| Crystal | Space group | System | Method | Remark | Result |
|---|---|---|---|---|---|
| In<sub>5</sub>AlP<sub>3</sub>Sb<sub>3</sub> | P3m1, trigonal | - | SevenNet-0 (machine-learned potential) | without LO-TO splitting | highest zone-center phonon frequency 403 cm⁻¹ |
| Ti3Mo2Ru5 | P4/mmm | - | DFT (PBEsol) | - | volume 14.2 Å³ per atom |
| MnPt<sub>2</sub>Al<sub>4</sub> | R-3m, rhombohedral | - | SevenNet-0 (machine-learned potential) | without LO-TO splitting | highest zone-center phonon frequency 288 cm⁻¹ |
| SrLi<sub>4</sub>P<sub>2</sub> | Cmmm, orthorhombic | - | r2SCAN+D3(BJ) | - | density 2.272 g/cm³; mean distance to the nearest neighbour 2.550 Å; lattice constant a 4.173 Å; lattice constant c 4.178 Å; mean distance from the Sr site to its 16 nearest neighbours 3.230 Å |
| C20H18 | C2 | +3.6% biaxial strain in the (001) plane | r2SCAN+rVV10 | - | hole mass (harmonic mean over directions) 3.099 m_e; energy relative to the unstrained cell 0.479 meV/atom; mean in-plane stress, positive in tension 0.244 GPa |
| Ba<sub>3</sub>Mg<sub>2</sub>Cu<sub>2</sub>Bi<sub>4</sub> | P-3m1, trigonal | - | SevenNet-l3i5+D3(BJ) (machine-learned potential) | - | formation energy -0.55 eV per atom |
| Cu<sub>2</sub>SiSe<sub>4</sub> | I-42m, tetragonal | - | DFT (PBEsol) | - | formation energy -0.21 eV per atom |
| InGaCrAlO<sub>6</sub> | R3, rhombohedral | parallel spin configuration | DFT (PBEsol) | - | calculated band gap 1.21 eV |
| ordered Ge<sub>0.5</sub>Si<sub>0.5</sub>O<sub>2</sub> | P-42<sub>1</sub>m, tetragonal | (100) biaxial strain, ε<sub>∥</sub> = +1.6%, ε<sub>⊥</sub> = 0 | DFT (PBEsol) | - | calculated smallest direct gap 2.501 eV |
| NaCu<sub>2</sub>VS<sub>4</sub> | P-42m, tetragonal | cell parameters taken from NaCu<sub>2</sub>VSe<sub>4</sub> | DFT (PBEsol) | - | mean electron effective mass 2.72 electron masses |
| FeGe<sub>2</sub> | I4/mcm, tetragonal | +3% strain applied along the [100] axis | MACE-MPA-0 (machine-learned potential) | - | energy relative to the unstrained cell 6.485 meV/atom; uniaxial stress, positive in tension 4.707 GPa |
| Cs<sub>2</sub>NaVI<sub>6</sub> | P-3m1, trigonal | sheared by +4.5% between the [1-100] and [0001] axes | MS0 | - | spin polarisation near the Fermi level 99.97 %; largest spin moment on one atom 2.017 μB |
| Mg2GaSbN4 | Pm | - | hybrid DFT (HSE06) | - | calculated band gap 1.78 eV |
| LiMnPO | Pmma | - | BEEF-vdW | - | formation energy -1.18 eV per atom |
| CsRbAg<sub>6</sub>Te<sub>4</sub> | C2/m, monoclinic | uniaxial strain ∥ [001]: +1.6%, transverse dimensions constant | hybrid DFT (HSE06) | doubtful: the result may have an error that comes from the set-up or the analysis | hole mass (harmonic mean over directions) 0.673 m_e |
| C<sub>26</sub>H<sub>8</sub>F<sub>4</sub>N<sub>4</sub>S<sub>2</sub> | P2<sub>1</sub>/c, monoclinic | under 1 GPa pressure | HSE06+D3 | - | longest distance from N to its first shell of neighbours 1.156 Å; change in volume -7.242 % |
| Ge<sub>3</sub>Pb<sub>5</sub> | Fmm2, orthorhombic | - | PET-MAD-S 1.6 (machine-learned potential) | - | volume 34.1 Å³ per atom |
| Hf<sub>2</sub>Al | Cmcm, orthorhombic | - | hybrid DFT (HSE06) | - | formation energy -0.25 eV per atom |
| CeAuGe | P6<sub>3</sub>mc, hexagonal | -0.8% (11-20) biaxial strain | DFT (r2SCAN) | - | net magnetic moment 0.33 μB per atom |
| In<sub>2</sub>Ga<sub>2</sub>PSb<sub>3</sub> | P3m1, trigonal | - | PET-OMat-S (machine-learned potential) | - | formation energy -0.08 eV per atom |
| CdSnCu<sub>2</sub>O<sub>4</sub> | Pmm2, orthorhombic | - | DFT (r2SCAN) | - | density 5.801 g/cm³; mean distance to the nearest neighbour 2.004 Å; lattice constant a 5.448 Å; lattice constant b 5.562 Å; lattice constant c 3.988 Å; mean distance from the Cu site to its 4 nearest neighbours 1.936 Å |
| AuInGeSe<sub>4</sub> | I-4, tetragonal | - | hybrid DFT (HSE06) | - | mean electron effective mass 0.13 electron masses |
| CrSn<sub>2</sub>O<sub>6</sub> | P4<sub>2</sub>/mnm, tetragonal | - | PET-OMat-S (machine-learned potential) | - | lowest optical phonon at the zone centre (negative if imaginary) 83.05 cm⁻¹ |
| Pt<sub>2</sub>NiAg<sub>3</sub> | C2/m, monoclinic | - | DFT (r2SCAN) | - | density of states within about 0.2 eV of the Fermi level 0.571 states/eV per atom |
| ordered TiSi<sub>0.75</sub>Ge<sub>0.25</sub> | P2/m, monoclinic | +4.5% strain applied along the [100] axis | PET-OMAD-S (machine-learned potential) | - | energy relative to the unstrained cell 6.858 meV/atom; uniaxial stress, positive in tension 3.309 GPa |
| TaW2Ru | Fm-3m | on the lattice of TaW2Ag | OFR2 | - | density of states within about 0.2 eV of the Fermi level 0.868 states/eV per atom |
| RbPrSe<sub>2</sub> | R-3m, rhombohedral | +0.8% (10-10) biaxial strain | DFT (PBEsol) | - | spin polarisation near the Fermi level 100 %; largest spin moment on one atom 1.946 μB; mean in-plane stress, positive in tension 0.468 GPa |
| C<sub>2</sub>H<sub>9</sub>N<sub>4</sub>Te<sub>4</sub>P | Cc, monoclinic | - | PBEsol+D3 | - | calculated smallest direct gap 1.145 eV |
| Li4HF3 | Pm-3m | - | B1WC | - | calculated band gap 8.40 eV |
| Sr<sub>2</sub>AsF | R-3m, rhombohedral | - | hybrid DFT (HSE06) | doubtful: the cell is unstable against strain in DFT | elastic constant C11 55.12 GPa; elastic constant C12 36.70 GPa; elastic constant C13 19.54 GPa; elastic constant C33 31.67 GPa; elastic constant C44 14.88 GPa |
| RuPt<sub>2</sub>NiAl<sub>4</sub> | Cmmm, orthorhombic | +1% (010) biaxial strain | PET-OMat-S (machine-learned potential) | - | volume 13.7 Å³ per atom |
| HfZr2Rh3 | Immm | - | DFT (r2SCAN) | - | density of states within about 0.2 eV of the Fermi level 0.426 states/eV per atom |